Simulation summary

When an O atom (bonded to 1 In, 1 Ga and 2 Zn; 3.61 Å from the defect) at an O vacancy holding one H (charge +1; as H on metal; the missing O was bonded to 1 In, 1 Ga and 2 Zn; nearest metals Zn at 1.7 Å, Zn at 1.8 Å, Ga at 2.1 Å, In at 3.0 Å and Zn at 3.2 Å) in amorphous InGaZnO4 cooled from the melt at 3 K/ps is calculated with DFT (r2SCAN) (remark: not checked against measurements; a learned potential made the glass; includes a lasting rearrangement of the glass; without the cell's charged background, about 0.2 eV higher per unit of positive charge; with the core hole its sign may differ), the initial-state contribution to the O 1s binding energy shift from the average over O atoms in the defect-free film is 0.33 eV and the initial-state O 1s core-level binding energy shift relative to the same atom in the defect-free structure is -0.05 eV.